Calculated properties

r2SCAN+rVV10 with HSE06 band edges run on tetragonal CuInGeSe₄ [I-4, tetragonal], germanium-on-indium antisite (GeIn), at the chemical potential limit most favorable to the defect finished: formation energy with Fermi level at valence band top (charge +1) = -0.30 eV, formation energy with Fermi level at valence band top (charge 0) = 0.91 eV, formation energy with Fermi level at valence band top (charge -1) = 2.31 eV
r²SCAN run on quartz-type boron arsenate, (10-12) facet, O-terminated, with O and BAsO₄ beneath finished: outer atoms move out from slab middle (O) = 0.22 Å